Computed values

O7Sr2Ta2 (1 1 1) surface [Fd-3m]
functional: r2SCAN meta-GGA
remark: may be polar
surface energy per unit area: 2.02 J/m2